AuAlS2 in P42/m, (101) face, 4.2 Å film
functional: r²SCAN
surface energy: 0.4 J/m²

MnFe2Ni3 in Amm2, (010) face, 5.2 Å film
functional: LDA
remark: doubtful: it includes the strain energy of another functional's geometry
surface energy: 3.2 J/m²

TiHfTaSe6 in Cm, 2D sheet, 2 layers
functional: r2SCAN+D3(BJ)
cleavage energy: 0.4 J/m²

WMo2SnS8 in P3m1
functional: GFN1-xTB (tight binding)
remark: doubtful: it relaxed to a cell whose proportions differ from the given one's by over 8%
density of states within about 0.4 eV of the Fermi level: 0.040 states/eV per atom

W2RuNi in I4/mmm, (100) surface, 5.7 Å film
functional: r²SCAN
density of states within about 0.2 eV of the Fermi level: 0.879 states/eV per atom

Mn2CoO6, sheet
functional: GGA-PBEsol
remark: not the ground state; doubtful: the cells may be in different spin or electronic states, so their differences needn't come from the stated change
density of states within about 0.4 eV of the Fermi level: 0.554 states/eV per atom
spin polarisation near the Fermi level: -11.23 %

In7N3P3As in Cm, Pb_In center (site 3 of 7), 1 in 14
functional: r2SCAN+SOC
density of states within about 0.4 eV of the Fermi level: 0.127 states/eV per atom

Ti4In3, (0001) film, about 12 Å thick ({0001} on the underlying hexagonal axes), with Mg for the outermost In
functional: HSE
magnetic moment: 0.7 μB per atom

Hf3Zr3Ir4Cu2 in C2/m
functional: GGA-PBEsol
remark: doubtful: it relaxed to a cell whose proportions differ from the given one's by over 8%
volume: 17 Å³ per atom

HfZrTa2Si2 in I4mm, (100) face, 9.5 Å film
functional: HSE
remark: doubtful: it includes the strain energy of another functional's geometry
surface energy: 2.7 J/m²

TaMn4Zn in F-43m
functional: LDA
remark: doubtful
largest spin moment on one atom: 0.003 μB

Zr2TiGe2 in P4/mbm, V_Zr[0] center, 30-atom cell
functional: rev-vdW-DF2
density of states within about 0.4 eV of the Fermi level: 0.870 states/eV per atom

Ag2CdHg3Al2S8 in C2
functional: r²SCAN
hole mass (harmonic mean over directions): 0.405 m_e
energy of mixing from AgCd2AlS4 and AgHg2AlS4 in the Ama2 structure: -1.850 meV/atom

Ti2Cu3Si in P63/mmc
functional: GGA-PBEsol
density of states within about 0.4 eV of the Fermi level: 0.781 states/eV per atom
spin polarisation near the Fermi level: 9.52 %
shear modulus (Hill average): 91.43 GPa
Young's modulus (Hill average): 231.3 GPa
elastic constant C11: 288.1 GPa
elastic constant C12: 107.3 GPa

Sc2NiAg in P4/mmm, (110) surface, 6.7 Å film
functional: HSE
density of states within about 0.2 eV of the Fermi level: 0.556 states/eV per atom

Nb6WRh in I4/mmm, Ni substituting for Rh, 1 in 4
functional: r²SCAN
lattice constant a: 4.580 Å
lattice constant c: 13.05 Å
mean distance from the doped site to its 8 nearest neighbours: 2.777 Å
change in volume per atom: -0.352 %